Simulation summary

Compound	Space group	Theory	Calculated band-gap energy [eV]
LaScN2	P63/mmc	HSE06 hybrid DFT	1.05